Task: estimate the PBE result for TaNbC2 (R-3m).
Answer: density of states within about 0.2 eV of the Fermi level 0.350 states/eV per atom and mean Fermi velocity 7.311 10⁵ m/s